Calculated properties

AM05 gives trigonal Zn6SSe5 in #156 a θ_D from elastic constants of 264.5 K.
GFN1-xTB (tight binding) gives Al4P3As in Amm2 a θ_D from elastic constants of 438.6 K.